{"compound": "rutile TiO2(110) fluorinated to 5.2 bridging and 5.2 terminal F atoms nm⁻²", "system": "surface Ti atom (bonded to 4 O and 2 F, and to O of the adsorbate; 1.5 Å below the adsorbate-free surface's top heavy atom) beside intact adsorbed MeOH, surface concentration Γ = 0.87 nm⁻²", "method": "HSE06 ΔSCF on r2SCAN+rVV10 geometries", "remark": "its lab check passed, but had no case like this; one of several forms of this termination; the surface is metastable, as it has a lower form; its calibration, in a metal, may not carry over; less sure, as electrons probably drifted into a level that the hole pulls down; functionals disagree widely; less sure for a transition metal in a compound", "EB(Ti 2p3/2) (adsorbate-free surface E_vac = 0, calibrated to one experimental line) [eV]": 466.31}
{"compound": "bare C54-TiSi2(001)", "system": "surface Ti atom (bonded to H and 7 Si, and to Si of the adsorbate; 0.1 Å above the adsorbate-free surface's top heavy atom) beside intact adsorbed SiH3Cl, coverage 0.64 per nm²", "method": "PBEsol ΔSCF on r2SCAN+rVV10 geometries", "remark": "its lab check passed, but had no case like this; the thin slab distorts; the surface is metastable, as it has a lower form; its calibration, in a metal, may not carry over; at best metastable, as a reacted form is lower", "BE(Ti 2p3/2) relative to the Fermi edge with single-line experimental calibration [eV]": 453.83}
{"compound": "bare, unpassivated (100) TiN", "system": "surface Ti atom (bonded to 5 N, and to Cl of the adsorbate; level with the adsorbate-free surface's top heavy atom; one of 4 alike) beside the adsorbed product of the step TaCl5 → TaCl4* + Cl*, surface concentration Γ = 0.86 nm⁻²", "method": "PBEsol ΔSCF on r2SCAN+rVV10 geometries", "remark": "its lab check passed, but had no case like this; its calibration, in a metal, may not carry over; the product may have lower forms", "BE(Ti 2p3/2) relative to the Fermi edge with single-line experimental calibration [eV]": 454.82}